First-principles data

According to r2SCAN ΔSCF on r2SCAN+rVV10 geometries, an F atom (in F5W; bonded to W; F-W 1.90 Å; one of 2 alike) of the adsorbed product of the step O-H* + WF6 → O-WF5* + HF on hydroxylated hexagonal La2O3(0001), with 10.0 OH per nm² (coverage 0.83 per nm²) (remark: not checked against measurements; one of several forms of this termination; the surface is metastable, as it has a lower form; the product may have lower forms) has an initial-state contribution to the fluorine 1s chemical shift from fluorine bonded to tungsten in WF6 vapour of -4.44 eV.